First-principles data

Q: What does DFT-PBEsol give for lanthanum scandate in P3m1, No. 156 (at 12 GPa)?
A: The static permittivity is 19.0.
As measured, LaScO3 (Pnma) at ambient pressure has a static permittivity of 30 (298 K).

Task: estimate the DFT-PBEsol result for Al3PAsSb in Cm, No. 8 (remark: doubtful).
Answer: static permittivity 12.1

Task: estimate the DFT-PBEsol result for Ba2ZnMoO6 in Fm-3m, No. 225 (remark: doubtful).
Answer: static permittivity 35.7

Task: estimate the DFT-PBE result for calcium cyanamide in R-3m, No. 166 (uniaxially strained by +2.4% along [11-20], zero transverse strain).
Answer: static permittivity 8.8

Task: estimate the DFT-PBEsol result for beta-silicon nitride in P6_3/m, No. 176 (at 7.5 GPa).
Answer: static permittivity 8.2
In experiments on Si3N4 (β, P63/m) at ambient pressure, the static permittivity is 9.12 (at 10 GHz).

Q: What does DFT-PBEsol give for ScInAl2N4 in I-4, No. 82?
A: The static permittivity is 10.9.

Task: estimate the DFT-PBE result for MgZnW2O8 in P2, No. 3 (under biaxial strain of +1% in the (001) plane).
Answer: static permittivity 17.6

Task: estimate the DFT (r2SCAN) result for Mg8S5Se3 in P3m1.
Answer: static permittivity 6.5

Q: What does DFT-PBEsol give for Hf2ZrTiO8 in Cmmm, No. 65?
A: The static permittivity is 53.6.

Task: estimate the DFT-PBE result for Cs3RbPt2Cl12 in P-4m2, No. 115.
Answer: static permittivity 6.5

Q: What does PBE+D3(BJ) give for 2H-tin disulfide in P-3m1, No. 164 (under biaxial strain of +2% in the (0001) plane) (remark: doubtful)?
A: The static permittivity is 16.6.
Experiment gives unstrained SnS2 (P-3m1) a static permittivity of 17.8 (in the basal plane, infrared reflectivity).

Task: estimate the DFT (LDA) result for cubic antiperovskite Na3OCl (under biaxial strain of +1% in the (001) plane).
Answer: static permittivity 16.9

Task: estimate the DFT-PBE result for ordered Mg0.5Zn0.5O in R-3m, No. 166 (under biaxial strain of -2.4% in the (0001) plane).
Answer: static permittivity 15.7

Q: What does DFT-PBE give for Ca2Ge in Fm-3m (remark: doubtful)?
A: The static permittivity is 19.6.

Q: What does DFT-PBE give for Mg3SSe2 in P3m1?
A: The static permittivity is 7.1.

Task: estimate the PBE+D3(BJ) result for antimony trisulfide in Pnma, No. 62 (remark: doubtful).
Answer: static permittivity 74.1
When it is measured, the static permittivity is 15 (stibnite, in the basal plane, 298 K, at 1 kHz).